Q: What does r²SCAN give for monoclinic MgCdHg3O5 (Cm) (remark: doubtful: the cell and its end members may not have kept one structure)?
A: The energy of mixing from MgCd4O5 and MgHg4O5 in the I4/m structure is 5.991 meV/atom.